Calculated properties

We ran PW91 on intermetallic LiLaBi2 (P4/nmm) (under uniaxial strain of +0.75% in the [110] direction) (remark: doubtful) and found that its D(E) averaged from about 0.2 eV below to about 0.2 eV above EF is 0.286 states/eV per atom. We ran DFT-PBE on intermetallic Ni2AuSn (Fm-3m) and found that its heat of formation is -0.10 eV atom⁻¹.